formula, case, method, remark, ¹¹⁵In C_Q [MHz]
amorphous 2:1:1 indium-gallium-zinc oxide, "In atom (bonded to 6 O at 2.07 to 2.40 Å), defect-free quenched configuration #1", r²SCAN with semicore states, "such values missed their lab check, which had only other elements; a learned potential made the glass", 283